Ga1 In3 Se2 Te2 (No. 8), freestanding sheet, 2 monolayers; DFT (LDA); cleavage energy 0.1 J/m2
dreyerite (BVO), (110) facet, 7.7 Å thick; DFT-HSE06; electron affinity 4.9 eV
(100)-oriented Ge1 Ni2 Si1 surface (No. 31), 6.7 Å thick; SevenNet-0 (machine-learned potential); surface energy 1.3 J/m2
VS2 (P-3m1); PBE+D3(BJ); volume 16 Å³/atom
Lu1 O7 Sc1 Si2 (No. 5), neutral oxygen vacancy (V_O) (site 1 of 4), 33-atom supercell, elemental reference states; DFT-r2SCAN (remark: doubtful: it includes the strain energy of another functional's geometry); formation energy 6.5 eV
Lu2 O2 S1 (No. 46); DFT-PBEsol; mean electronic relative permittivity 5.445; long-wavelength refractive index (mean over directions) 2.333
NbVN2 (niobium vanadium nitride) (No. 156), (11-20) facet, 6.2 Å thick; WC (remark: doubtful); density of states within about 0.2 eV of the Fermi level 0.402 states/eV per atom
(110)-oriented α-tungsten monoboride surface (No. 141), 6.6 Å thick; r2SCAN+SOC; density of states within about 0.4 eV of the Fermi level 0.377 states/eV per atom
C4 Cd2 Ga1 In1 Sc2 (No. 121); DFT-PBE; volume 17 Å³/atom
(101)-oriented Ca3 Cl2 Cu2 O4 surface (No. 139), 11.5 Å thick; DFT-PBEsol (remark: doubtful: it includes the strain energy of another functional's geometry); surface energy 1.1 J/m2
PtIrGeSi (Pmn21); PET-OMAD-S (machine-learned potential); volume 15 Å³/atom
WReO6 (tungsten rhenium oxide) (No. 65); DFT-r2SCAN; density of states within about 0.4 eV of the Fermi level 0.210 states/eV per atom
intermetallic TiMo7 (No. 65), niobium substitutional on titanium (Nb_Ti), sublattice concentration 1/4; DFT-r2SCAN; substitution energy 0.3 eV
TiSnS4 (titanium tin sulfide) (No. 10); rev-vdW-DF2; density of states within about 0.2 eV of the Fermi level 0.193 states/eV per atom
ZrTiSi2 (Pmc21), (010) surface, 15.5 Å film; DFT-PBEsol (remark: doubtful: it includes the strain energy of another functional's geometry); surface energy 2.5 J/m2
WMoS4 (tungsten molybdenum sulfide) (No. 187), neutral tungsten vacancy (V_W), (0001) biaxial strain ε = +3%, 24-atom cell, relative to the pure elements; PBE+D3(BJ); formation energy 6.2 eV